Calculated properties

Compound; System; Theory; Remark; Result
amorphous SiO2 with 4.1 Si-CH3 groups/nm²; F atom (bonded to C of the surface) of reacted F2 (split into F (on Si) and CH3F (with CH3 from the slab, with no bond to the surface)), surface concentration Γ = 0.69 nm⁻²; r2SCAN ΔSCF on r2SCAN+rVV10 geometries; "not checked against measurements; one small patch, and a learned potential made the glass; other products may be lower"; "core-level F 1s binding-energy shift (relative to F bonded to F in gaseous F2) -5.73 eV; initial-state part of the F 1s shift (relative to F bonded to F in gaseous F2) -4.15 eV; final-state (screening) part of the F 1s shift (relative to F bonded to F in gaseous F2) -1.58 eV"
the gas-phase ligand exchange SnCl4 + Si2H6 → SnHCl3 + SiH3SiH2Cl; -; ωB97X-D3(BJ); -; "reaction entropy at 298 K and 1 bar 27.8 J/(mol K); zero-point contribution to the reaction enthalpy 0.7 kJ/mol"